Task: estimate the r²SCAN+U result for Mn₇O₆F₂ (P2/m).
Answer: largest atomic moment 4.24 μB, magnetisation 0.00 T and lead of parallel spins over the best other order -100 meV per magnetic atom

Q: What does r²SCAN+U give for BaPaUO6 (P4/nmm) (remark: the magnetic order is undecided)?
A: The largest atomic moment is 0.89 μB, the magnetisation is 0.00 T and the lead of parallel spins over the best other order is 0.0 meV per magnetic atom.